Calculated properties

r²SCAN gives H solute at the Σ5(210)[001] STGB in fcc Ag (most stable interstitial site, one solute atom per 0.75 nm²) (remark: this method missed its lab check) a segregation energy from interstitial solution in bulk silver (negative when the solute is bound) of -0.14 eV.